Calculated properties

Compound  Space group  Case  Functional  Result
ZrIr3B4  P63/m  r2SCAN structure  DFT-r2SCAN  ρ₀λ product along a (constant mean free path approximation) 28.4 ×10⁻¹⁶ Ω m²; product of bulk resistivity and electron mean free path for current along c, with constant mean free path 11.5 ×10⁻¹⁶ Ω m²; ratio λ/⟨σ⟩ of mean free path to direction-averaged conductivity (constant λ) 19.0 ×10⁻¹⁶ Ω m²
β-MoB  Cmcm  r2SCAN structure, axes c < a < b  r²SCAN + SOC  ρ₀λ product along a (constant mean free path approximation) 9.24 ×10⁻¹⁶ Ω m²; resistivity–mean free path product for transport along b, constant-λ approximation 7.92 ×10⁻¹⁶ Ω m²; product of bulk resistivity and electron mean free path for current along c, with constant mean free path 5.69 ×10⁻¹⁶ Ω m²; ratio λ/⟨σ⟩ of mean free path to direction-averaged conductivity (constant λ) 7.31 ×10⁻¹⁶ Ω m²